With r2SCAN, we obtain for cubic Li₂PdAs (F-43m, cubic) a density of 5.88 g/cm³, an energy above competing phases of 10 meV/atom, a cohesive energy of 3.21 eV/atom and a states at Fermi level of 0.34 per eV per atom.
With r2SCAN+rVV10, we obtain for tetragonal Cs₃PdH₄F (P4/mmm, tetragonal) a magnetic moment of 0.0 μB per atom.